Simulation summary

rev-vdW-DF2 run on cleavage of adsorbed Si2Cl6 to adsorbed SiCl2SiCl3 plus adsorbed Cl on Ni/Si-terminated NiSi(111) precovered to 1.9 dmap per nm², 1.54 nm² cell, dmap: 1-dimethylamino-2-propoxide (remark: this method missed its lab check on clean surfaces' barriers; the layer has a lower arrangement that the search missed; the saddle is mainly another motion than the bond's breaking; the clean surface's cell may differ in width) finished: ETS(covered) − ETS(clean), both relative to the gas phase = 0.05 eV
r2SCAN+rVV10//rev-vdW-DF2 run on bond cleavage in CH3OH* to yield CH3O* and H* on Rh(111) with an acetylacetonate adlayer of 1.3 ligands nm⁻², 1.57 nm² cell, acac: acetylacetonate (remark: the same calculation in rev-vdW-DF2 missed its lab check on clean surfaces' barriers; the slab's lower magnetic state isn't used; the clean surface's cell may differ in width) finished: ETS(covered) − ETS(clean), both relative to the gas phase = -0.06 eV
RPBE//rev-vdW-DF2 run on Mo(CH2CHCHCH2)3* → Mo(CH2CHCHCH2)2(CH2CHCCH2)* + H* on Mo(110) already carrying 1.7 × 10¹⁴ CH2CHCHCH2/cm², slab cell with a surface area of 1.75 nm² (remark: the clean surface was searched harder than the layer) finished: ETS(covered) − ETS(clean), both relative to the gas phase = 3.07 eV
optB88-vdW//rev-vdW-DF2 run on step H2O* → OH* + H* on p-cymene-precovered Ru(0001) (0.6 p-cymene/nm²), 1.59 nm² cell, cymene: p-cymene (remark: the same calculation in rev-vdW-DF2 missed its lab check on clean surfaces' barriers; the clean surface's cell may differ in width) finished: ETS(covered) − ETS(clean), both relative to the gas phase = -0.13 eV
optB88-vdW//rev-vdW-DF2 run on Si3H8* dissociation to SiH3SiH2* and SiH3* on Si-precovered, Si-terminated NbSi2(10-12) (13.7 added atoms/nm²), slab cell with a surface area of 1.53 nm² (remark: the same calculation in rev-vdW-DF2 missed its lab check on clean surfaces' barriers; the layer has a lower arrangement that the search missed; it binds differently on the clean surface; the clean surface's value is doubtful) finished: ETS(covered) − ETS(clean), both relative to the gas phase = 1.35 eV
r2SCAN+rVV10//rev-vdW-DF2 run on the reaction SiH3Cl* → SiH3* + Cl* on Si-terminated C54-TiSi2(111) precovered with 3.9 (Cp) per nm², 1.82 nm² cell (remark: the same calculation in rev-vdW-DF2 missed its lab check on clean surfaces' barriers; the layer has a lower arrangement that the search missed; the surface itself rearranges; DFT didn't follow the whole path; the clean surface's value is doubtful; the clean surface's cell may differ in width; it binds differently on the clean surface) finished: ETS(covered) − ETS(clean), both relative to the gas phase = 0.83 eV
rev-vdW-DF2 run on reaction SiHCl3* → SiHCl2* + Cl* on Si-terminated PtSi(011) (axes b < a < c) precovered with 3.8 CH3 per nm², slab cell with a surface area of 1.58 nm² (remark: this method missed its lab check on clean surfaces' barriers; the saddle is mainly another motion than the bond's breaking; the clean surface's value is doubtful; it binds differently on the clean surface) finished: ETS(covered) − ETS(clean), both relative to the gas phase = -0.06 eV
r2SCAN+rVV10//rev-vdW-DF2 run on the reaction O2* → 2 O* on Ir(211) precovered with 9.1 O per nm², 1.09 nm² cell (remark: the same calculation in rev-vdW-DF2 missed its lab check on clean surfaces' barriers; the layer has a lower arrangement that the search missed; the layer rearranges into a higher form than its reference, and a lower one may exist; the search may have missed a lower arrangement of the layer) finished: ETS(covered) − ETS(clean), both relative to the gas phase = 1.61 eV
RPBE//rev-vdW-DF2 run on SiH2I2* → SiH2I* + I* on Si-terminated Mo3Si(110) with 8.9 Si/nm² preadsorbed, slab cell with a surface area of 1.35 nm² (remark: DFT didn't follow the whole path; it binds differently on the clean surface) finished: ETS(covered) − ETS(clean), both relative to the gas phase = 1.59 eV